{"compound": "Be2TeSe", "space_group": "Cmmm", "method": "WC", "remark": "doubtful: it includes the strain energy of another functional's geometry", "alloy formation enthalpy from the P42/mnm parent compounds BeSe and BeTe [meV per atom]": 18.87}